Calculated properties

At the PBEsol at r2SCAN's lattice level, a Si atom occupying a Ga lattice site neighboring a Ga vacancy defect in wurtzite gallium(III) nitride (charge -2, C1 symmetry) (remark: the defect has a further local mode, which wasn't calculated) shows a bond length Si-N (the shortest at the defect) of 1.697 Å.